Computed values

## WSi7C8 [Pm], N substituting for C (site 2 of 8), 1 in 16
OFR2 results
density of states N(E) averaged over approximately EF ± 0.4 eV: 0.170 states/eV per atom

## Sc2FeSi2 [C2/m], substitutional Pb impurity at the Si site (3-fold site), sublattice concentration 1/12
vdW-DF2 results
density of states N(E) averaged over approximately EF ± 0.4 eV: 0.723 states/eV per atom

## Sr2CaPbSe4 [P2/m], neutral Sr vacancy (site 2 of 2), 32-site supercell, all Δμ = 0 relative to the elemental phases
SCAN+rVV10 results
remark: doubtful: it includes the strain energy of another functional's geometry
energy of formation: 7.14 eV

## SbSeCl [R-3m], free-standing 2D crystal, 5-layer
HSE12+SOC results
calculated band gap: 1.56 eV

## (100)-oriented Rb2PdH4 surface [I4/mmm], t_film = 12.0 Å
HSE06 results
valence band maximum below the vacuum level: 5.37 eV

## MnFe5Pd2 [Pmmm]
PBEsol results
lattice parameter a: 4.028 Å
b lattice parameter: 4.068 Å
cell length c: 6.136 Å

## CoAlCl6, neutral Al vacancy in a sheet, 32-atom cell
HSE06 results
remark: doubtful: the cells may be in different spin or electronic states, so their differences needn't come from the stated change
calculated largest spacing between adjacent energy levels near the Fermi level: 1.234 eV
total magnetization of the cell: 7 Bohr magnetons
maximum local spin moment: 3.053 Bohr magnetons

## (100)-oriented Pb3Sn2SeTe4 surface [I4/mmm], t_film = 4.5 Å
PBEsol results
surface energy γ: 0.25 J m⁻²

## (100)-oriented SrCrMn2F8 surface [Cmmm], t_film = 7.0 Å
HSEsol results
remark: not the ground state
electron affinity: 2.92 eV

## LiUO3 [R3c]
HSE06 results
maximum local spin moment: 0.877 Bohr magnetons

## MnPd8 [I4/mmm], neutral Pd vacancy (next to 2 Mn and 10 Pd), supercell of 27 atoms
r2SCAN results
density of states N(E) averaged over approximately EF ± 0.4 eV: 1.026 states/eV per atom
degree of spin polarisation around EF: -0.61 %
total magnetization of the cell: 17.76 Bohr magnetons
maximum local spin moment: 4.145 Bohr magnetons

## Pb3Sn2Se4Te [Cm]
r2SCAN results
lattice parameter a: 14.54 Å
b lattice parameter: 4.368 Å
cell length c: 10.88 Å

## CdZn2Te3 [C2221], substitutional Hg impurity at the Zn site (site 2 of 2), sublattice concentration 1/8
LDA results
substitution energy: 0.57 eV

## SrFeOsO6 [P312]
PBEsol+SOC results
remark: doubtful
net magnetization: 0.02 μ_B/atom

## LaPbSbO6 [P312], neutral interstitial H atom, 27-site supercell, all Δμ = 0 relative to the elemental phases
SevenNet-0 (machine-learned potential) results
energy of formation: -0.82 eV

## (100)-oriented TmFe2Si2 surface [I4/mmm], t_film = 3.9 Å
LDA+U results
net magnetization: 0.76 μ_B/atom

## (101)-oriented Fe2CoPd3 surface [P4/mmm], t_film = 10.3 Å
SevenNet-l3i5 (machine-learned potential) results
surface energy γ: 1.79 J m⁻²

## In2S3 [R-3c]
RS-DDH results
calculated largest spacing between adjacent energy levels near the Fermi level: 1.383 eV
calculated E_gap (HOMO-LUMO): 1.383 eV
experiment: In2S3 (β, I41/amd): band gap 2.0 eV (direct)

## CaCu3Si3GeO12 [R-3]
LDA results
remark: doubtful: it includes the strain energy of another functional's geometry
formation enthalpy: -2.27 eV per atom

## Y2Sc2GeBiTe2 [P2/m]
PET-MAD-S 1.6 (machine-learned potential) results
compression modulus: 58 GPa

## (010)-oriented BaAg2VS4 surface [I222], t_film = 10.5 Å
r2SCAN results
electron work function: 4.99 eV

## scheelite-type YVO4, substitutional Ni impurity at the vanadium site, x_Ni = 25%
HSE06 results
lattice parameter a: 5.033 Å
cell length c: 11.26 Å

## alpha-Nb3Br8, free-standing 2D crystal, 2-layer
r2SCAN+D3(BJ) results
mean nearest-neighbour distance: 2.627 Å
height difference Δz between the highest and lowest atoms: 10.62 Å
average interlayer spacing: 6.567 Å

## (100)-oriented Zr3GaO surface [Cmcm], t_film = 3.5 Å
HSE06 results
density of states N(E) averaged over approximately EF ± 0.2 eV: 0.839 states/eV per atom